DFT results

| crystal | symmetry | theory | remark | highest Γ-point phonon frequency [cm^-1] |
|---|---|---|---|---|
| ordered Ga$_{0.875}$Al$_{0.125}$Te$_{0.375}$Se$_{0.625}$ | P3m1 | MACE-MPA-0+D3(BJ) (machine-learned potential) | without LO-TO splitting | 366 |
| Sn$_{3}$Ge$_{7}$Si$_{2}$ | Cm | PET-OMat-S (machine-learned potential) | without LO-TO splitting | 359 |